Calculated properties

VSi2 (vanadium disilicide) (No. 180), one B atom captured by the Si monovacancy, B next to 5 Si and 5 V | r2SCAN+rVV10 on rescaled r2SCAN geometries (remark: not checked against measurements) | interstitial B–vacancy binding energy without zero-point correction (positive = attractive): 2.35 eV | vacancy trap binding energy for the boron interstitial (attraction positive, r2SCAN ZPVE included): 2.42 eV
ZrN (Fm-3m), B trapped at a vacancy of N, B next to 6 Zr | r2SCAN+rVV10 on rescaled r2SCAN geometries (remark: not checked against measurements) | interstitial B–vacancy binding energy without zero-point correction (positive = attractive): 4.80 eV | vacancy trap binding energy for the boron interstitial (attraction positive, r2SCAN ZPVE included): 4.81 eV
Ti5Si3 (P63/mcm), B trapped at a vacancy of Si, B next to 9 Ti | r2SCAN meta-GGA (remark: not checked against measurements) | interstitial B–vacancy binding energy without zero-point correction (positive = attractive): 1.78 eV | interstitial B–vacancy binding energy including zero-point energy (positive = attractive): 1.81 eV
Mo2C (molybdenum hemicarbide) (No. 60), one B atom captured by the Mo monovacancy, B next to 1 C and 4 Mo | PBEsol on rescaled r2SCAN geometries (remark: not checked against measurements) | interstitial B–vacancy binding energy without zero-point correction (positive = attractive): 0.94 eV | vacancy trap binding energy for the boron interstitial (attraction positive, r2SCAN ZPVE included): 0.96 eV
MoN (Pnma), B trapped at a vacancy of N, B next to 6 Mo | r2SCAN+rVV10 on rescaled r2SCAN geometries (remark: not checked against measurements) | interstitial B–vacancy binding energy without zero-point correction (positive = attractive): 4.45 eV | vacancy trap binding energy for the boron interstitial (attraction positive, r2SCAN ZPVE included): 4.47 eV